- first intermediate in the aqueous cleavage of the Si-Ge bond of SiH2(OH)-Ge(SiH3)3 (a cluster model of SiGe) by F⁻, 3 further explicit waters, etchant at 1 mol/L, associative path; at this point: adduct: ωB97M-V/SMD//B3LYP-D4 Si(central)–Ge(leaving) Wiberg index 0.65, IAO net charge q(Si) of the central atom 1.16 e, charge of the departing Ge atom in the intrinsic atomic orbital basis -0.43 e, Wiberg index of the Si–F bond just formed 0.40